{"compound": "La2Pt9Al", "space_group": "Cmmm", "method": "r²SCAN", "mean ε2 over 800–2500 nm (interband only, no Drude term)": 45}